First-principles data

We ran PBEsol ΔSCF on r2SCAN+rVV10 geometries on a surface Ni atom (bonded to 6 Si, and to Co of the adsorbate; 1.4 Å below the adsorbate-free surface's top heavy atom) beside intact adsorbed CoCp(CO)2 on bare NiSi(010), in the setting Pnma, whose b is the shortest axis (coverage 0.89 per nm²) (remark: its lab check passed, but had no case like this; the thin slab distorts; the surface is metastable, as it has a lower form; partly dissociated, with a bond stretched by over 18%; its calibration, in a metal, may not carry over; a bond of the surface opens) and found that its Ni 2p3/2 XPS peak position on a Fermi-referenced binding-energy scale calibrated with one measured line is 853.40 eV.
When a surface Ni atom (bonded to 6 Al and 4 Ni, and to Si of the adsorbate; 0.1 Å below the adsorbate-free surface's top heavy atom) beside reacted SiMe2Cl2 (split into C2H6ClSi (on Al and Ni) and Cl (on Al and Ni)) on bare NiAl(110) (coverage 1.08 per nm²) is calculated with PBEsol ΔSCF on r2SCAN+rVV10 geometries (remark: its lab check passed, but had no case like this; other products may be lower), the Ni 2p3/2 XPS peak position on a Fermi-referenced binding-energy scale calibrated with one measured line is 853.33 eV and the ΔBE(Ni 2p3/2) vs. the substrate peak is 0.46 eV.